Calculated properties

compound	symmetry	functional	remark	magnetic moment per atom [μB/atom]
W$_2$La$_5$O$_{12}$	No. 12	r2SCAN meta-GGA	the magnetic order is undecided	0.00
MgZn7Hf8F48	R-3	PBE0	-	0.00
PtCaSi$_3$	No. 107	r2SCAN meta-GGA	-	0.00
Pd$_4$Sr$_7$	No. 12	r2SCAN meta-GGA	-	0.00
Al$_2$ZnSc	No. 123	r2SCAN meta-GGA	-	0.00
V$_2$Ca$_2$O$_7$	No. 12	r²SCAN+U	-	0.00
Au$_3$Mg$_2$K	No. 63	r2SCAN meta-GGA	-	0.00
Ti$_4$Ag$_2$O$_9$	No. 12	r2SCAN meta-GGA	-	0.00
CaMg(AsO4)F	C2/c	r²SCANh	-	0.00
TaCa$_{35}$N$_{12}$Te$_{18}$	No. 1	r²SCAN+rVV10	the magnetic order is undecided	0.00
Pd3As	I-4	r2SCAN meta-GGA	-	0.00
Y3AlN	Pm-3m	r²SCAN+rVV10	-	0.00
Bi$_3$O$_2$Se$_3$	No. 139	r²SCAN+D4	-	0.00
Pt$_5$B$_2$	No. 15	r²SCAN+rVV10	-	0.00
GaPd$_2$Sc	No. 225	r2SCAN meta-GGA	-	0.00
Mg2CdZn2S5	Cmc21	r2SCAN meta-GGA	-	0.00
InAg$_3$Sr$_2$	No. 8	DFT (PBEsol)	-	0.00
Zr$_{16}$Bi$_{15}$YO$_{56}$	No. 166	r2SCAN meta-GGA	-	0.00
GaZr$_{36}$Ge$_{17}$N$_{18}$	No. 187	r2SCAN meta-GGA	-	0.00
cubic Laves phase LaAl2	Fd-3m	r²SCAN+rVV10	-	0.00
W$_2$NbMnLi$_4$O$_{12}$	No. 1	r2SCAN meta-GGA	-	0.00
InPt$_2$Ac	No. 194	r2SCAN meta-GGA	-	0.00
ZrSrTe$_3$	No. 62	r²SCAN+rVV10	-	0.00
InGaO3	Ibca	r2SCAN meta-GGA	-	0.00